Calculated properties

- B$_2$CRh$_2$Y [I4/mmm, no. 139]: HSE06 (remark: doubtful: it includes the strain energy of another functional's geometry) formation energy -0.73 eV/atom
- PtSr$_2$Zn [Amm2, no. 38]: LDA formation energy -0.57 eV/atom
- IrO$_4$Ru [Cmmm, no. 65], 1 + 1 superlattice: SevenNet-l3i5 (machine-learned potential) formation energy -0.90 eV/atom
- Ir$_3$LaNi$_2$ [P6/mmm, no. 191]: MS-PBEl formation energy -0.40 eV/atom
- BInTi$_3$ [Pm-3m, no. 221]: LDA formation energy -0.43 eV/atom
- Ag2ZnGeS4 [I-42m]: PBEsol formation energy -0.37 eV/atom; vs experiment: Ag2ZnGeS4 (phase not stated): formation enthalpy = -449.2 kJ/mol (298 K)
- Fe$_7$Mn$_2$ [P-31m, no. 162]: TM (remark: not the ground state; doubtful) formation energy 0.22 eV/atom
- Al$_5$N$_2$P$_3$ [Imm2, no. 44]: BEEF-vdW formation energy -0.75 eV/atom